| compound | symmetry | system | method | remark | density of states N(E) averaged over approximately EF ± 0.4 eV [states/eV per atom] |
|---|---|---|---|---|---|
| tetragonal ZnMnAsO | P4mm, No. 99 | neutral native As interstitial, 32-atom cell | DFT-r2SCAN | doubtful | 0.266 |